Computed values

BrMoTe₄ [P1̄, no. 2] | PET-OMat-S+D3(BJ) (machine-learned potential) | V/N 28.8 A^3/atom
Fe₃Ni₄Pt [I4/mmm, no. 139] | GGA-PBEsol | V/N 11.4 A^3/atom